First-principles data

Within B3LYP-D4/C-PCM, ScCl2(H2O)-OSc(OH)2(H2O) + H2O2 (aq), TS3 of Sc-O cleavage, Sc2O3 cluster model, O-O bond of H2O2 preserved (3 further explicit waters, etchant at 1 mol/L, a path on which the metal first binds the new group; at this point: Sc-O forms, Sc-O breaks and H transfer) is found to have a Sc–O distance to the leaving group of 2.854 Å, an unsigned wavenumber of the imaginary mode of 98 cm⁻¹, an interatomic distance r(Sc-O) for the developing bond of 2.218 Å and an angle of the bond being formed to the leaving-group bond of 56 deg.